Calculated properties

Crystal & Case & Theory & Remark & ΔE$_B$(O 1s, initial state) with respect to the pristine-film O average [eV] & O 1s BE shift (initial state only, same atom, defective minus pristine) [eV] \\
\hline
amorphous In-Ga-Zn oxide (In:Ga:Zn = 1:2:1) & O atom (bonded to 1 Ga and 2 Zn; 2.47 Å from the defect) at an O vacancy holding two H (charge +2; as one H on metal and a hydroxyl; the missing O was bonded to 1 In, 2 Ga and 1 Zn; nearest metals Ga at 1.7 Å, Ga at 2.2 Å, In at 2.4 Å, Zn at 2.5 Å and Zn at 3.6 Å) & DFT (r2SCAN) & not checked against measurements; a learned potential made the glass; without the cell's charged background, about 0.2 eV higher per unit of positive charge; with the core hole its sign may differ & -0.16 & 0.21 \\
amorphous form of Ga$_2$O$_3$ & O atom (bonded to 3 Ga; 3.35 Å from the defect) at an O vacancy (charge 0; the missing O was bonded to 3 Ga; nearest metals Ga at 1.7 Å, Ga at 1.9 Å, Ga at 3.1 Å, Ga at 3.2 Å and Ga at 3.7 Å) & DFT (r2SCAN) & not checked against measurements; a learned potential made the glass; includes a lasting rearrangement of the glass; with the core hole its sign may differ & 0.15 & -0.10 \\